Simulation summary

CaCuAsF (P4/nmm) was studied in r²SCAN+D3(BJ)-ATM (remark: doubtful), where its near-Fermi-level density of states (DOS, window half-width ≈ 0.2 eV) equals 0.346 states/eV per atom.
Ge2 Si7 Sn3 (#156) (biaxially strained by +1% in the (112̄0) plane) was studied in r²SCAN+SOC, where its V/N equals 24.4 Å³/atom.